DFT results

[an independent-particle absorption spectrum (r²SCAN+D4, shifted to HSE06's gap)] ThTe2I2 (space group C2/m) (remark: by direct transitions alone, 0.54 eV above the indirect gap): absorption onset (α = 1 μm⁻¹) = 2.07 eV
[r²SCAN+rVV10 with independent particles and r²SCAN+rVV10's gap, where absorption reaches 1 per μm] RaGe2Br6 (space group R32): absorption onset (α = 1 μm⁻¹) = 1.07 eV